Computed values

When Sc2IrAu [P4/mmm] is calculated with r²SCAN, the unscreened plasma energy of free electrons is 5.50 eV, the least unscreened plasma energy over polarisations is 4.83 eV, the lowest plasmon is 12.41 eV, the plasmonic quality −ε1/ε2 at 633 nm is 0.39, the sunlight absorbed by an opaque piece is 41 % and the daylight through a 10 nm film is 47 %.
We ran r²SCAN on NiPt4Zn5 [P4/mmm, tetragonal] and found that its unscreened plasma energy of free electrons is 6.76 eV, its least unscreened plasma energy over polarisations is 6.44 eV, its plasmonic quality −ε1/ε2 at 633 nm is 0.40, its sunlight absorbed by an opaque piece is 35 %, its daylight through a 10 nm film is 30 % and its width of hyperbolic range is 0.00 eV.
We ran r²SCAN on MgIn6Bi [C2/m, monoclinic] and found that its unscreened plasma energy of free electrons is 4.92 eV, its least unscreened plasma energy over polarisations is 3.70 eV, its lowest plasmon is 11.12 eV, its plasmonic quality −ε1/ε2 at 633 nm is 0.99, its sunlight absorbed by an opaque piece is 22 % and its daylight through a 10 nm film is 16 %.
We ran r²SCAN on Ti2N [P-3m1] and found that its unscreened plasma energy of free electrons is 3.68 eV, its lowest plasmon is 16.28 eV, its sunlight absorbed by an opaque piece is 48 %, its daylight through a 10 nm film is 26 %, its width of hyperbolic range is 0.00 eV and its mean interband ε2 from 800 to 2500 nm is 25.